Calculated properties

[MS2] disilicon carbide [#6] (remark: doubtful): average DOS within approximately ±0.4 eV of the Fermi level = 0.166 states/eV per atom
[MACE-MPA-0+D3(BJ) (machine-learned potential)] RbKCu2O4 [Amm2] (remark: doubtful: it relaxed to a cell whose proportions differ from the given one's by over 8%): E_f = -1.13 eV/atom